DFT results

Ir₂Ta₂Ca (space group I4/mmm) was studied in r2SCAN, where its volume equals 20.6 Å^3/atom.